DFT results

Task: estimate the DFT-HSE06 result for vacant O site near the junction of SiO<sub>2</sub> with the (110) surface of Si (at a depth of 2.6 Å in amorphous SiO<sub>2</sub> from interface 2, 2-fold coordinated by Si) (remark: one site in one model; one charge is only metastable; its rebonding leaves an atom further out short of a bond; this method missed its lab check; includes rebonding).
Answer: configuration coordinate displacement ΔQ for the +2/0 transition 16.3 amu^½ Å

Task: estimate the DD-r²SCAN result for a Bi–Si defect pair (Bi<sub>Si</sub>–Si<sub>i</sub>) in diamond cubic Si (total magnetization (μB): 1 for q = +2, 0 for q = +1, metastable minimum for q = +2) (remark: one charge is never the lowest (negative U); the pair isn't bound at some charges).
Answer: configuration coordinate displacement ΔQ for the +2/+1 transition 7.64 amu^½ Å and ΔR<sub>max</sub> between charge states +2 and +1 1.17 angstrom

Task: estimate the HISS result for C on Al's site next to a vacancy of O in α-Al2O3 in R-3c (net spin 0 μB at charge +1 and 1 μB at charge 0, in a metastable form at charge +1) (remark: it has rearranged away from the named sites; one charge is never the lowest (negative U)).
Answer: configuration coordinate displacement ΔQ for the +1/0 transition 1.64 amu^½ Å and ΔR<sub>max</sub> between charge states +1 and 0 0.17 angstrom

Q: What does HISS give for a F–vacancy defect pair (F<sub>O</sub>–V<sub>O</sub>) in quartz (SiO<sub>2</sub>) in P3<sub>2</sub>21, No. 154 (total magnetization (μB): 1 for q = +2, 0 for q = +1, metastable minimum for q = +1) (remark: one charge is never the lowest (negative U); the pair isn't bound at some charges)?
A: The configuration coordinate displacement ΔQ for the +2/+1 transition is 3.72 amu^½ Å and the ΔR<sub>max</sub> between charge states +2 and +1 is 0.56 angstrom.